{"compound": "CsRbPdBr3Cl3", "space_group": "C2, no. 5", "method": "r²SCAN", "remark": "doubtful: the cell and its end members may not have kept one structure", "excess enthalpy over a mechanical mixture of F-43m CsRbPdCl6 and F-43m CsRbPdBr6 [meV atom⁻¹]": 3.546}